The reaction Ge-H* + SiH2(NEt2)2 → Ge-SiH2(NEt2)* + HNEt2 (ligand exchange on a hydrogen-ended surface) on Ge(100)-(2×1)-H with singly H-terminated dimer atoms (1.28 nm² cell) was studied in r²SCAN+rVV10 (remark: not checked against measurements), where its ΔE_ads before reaction (negative if bound) equals -0.63 eV, its reaction energy from separated reactants to separated products equals -0.10 eV, its ΔE_rxn from the separated reactants to the adsorbed products, prior to desorption equals -0.37 eV and its desorption energy of the gaseous product equals 0.27 eV.